{"formula": "a-SiO₂ with an OH site density of 4.1 sites/nm²", "case": "MoCl5 adsorbed on a full inhibitor layer of benzotriazole (bound by benzotriazole + OH* → C6H4N3* + H2O; 2.1 per nm²), less one molecule per cell,, 1.45 nm² cell, gas at 10 Pa", "xc": "transition-state theory on rev-vdW-DF2//r2SCAN+rVV10", "remark": "not checked against measurements; one patch of a glass that a learned potential made; the reference layer relaxed to a lower form; the slab has a lower form; with estimated vibrations", "log₁₀ of the equilibrium fractional surface coverage of the undissociated molecule at 400 °C, reactions excluded": -7.6}
{"formula": "bare Mo(110)", "case": "MoCl5 adsorbed on a full inhibitor layer of acetone (bound by acetone → C3H5O* + ½ H2; 4.6 per nm²), 1.54 nm² cell, gas at 10 Pa", "xc": "transition-state theory on r2SCAN+rVV10", "remark": "not checked against measurements; each molecule is taken to wait as the bound ion; the adsorbed precursor is ionized, so this holds only at about one per cell; with estimated vibrations", "log₁₀ of the equilibrium fractional surface coverage of the undissociated molecule at 400 °C, reactions excluded": -0.2}
{"formula": "β-phase Si₃N₄(0001) covered by 6.0 OH and 6.0 NH per nm²", "case": "methoxo(methyl)bis(methylcyclopentadienyl)hafnium adsorbed, 1.50 nm² cell, gas at 10 Pa", "xc": "transition-state theory on HSE06-D3(BJ)//r2SCAN+rVV10", "remark": "not checked against measurements; the slab has a lower form", "log₁₀ of the equilibrium fractional surface coverage of the undissociated molecule at 250 °C, reactions excluded": -5.2}
{"formula": "Ru(0001) with O adatoms occupying 25% of the hcp hollow sites in a (2×2) array", "case": "(dimethylamino)trimethylsilane adsorbed, 1.01 nm² cell, gas at 10 Pa", "xc": "transition-state theory on r2SCAN+rVV10", "remark": "not checked against measurements", "log₁₀ of the equilibrium fractional surface coverage of the undissociated molecule at 250 °C, reactions excluded": -3.3}
{"formula": "bare W(110)", "case": "aniline adsorbed, 1.13 nm² cell, gas at 10 Pa", "xc": "transition-state theory on optB88-vdW//r2SCAN+rVV10", "remark": "not checked against measurements", "log₁₀ of the equilibrium fractional surface coverage of the undissociated molecule at 250 °C, reactions excluded": 0.0}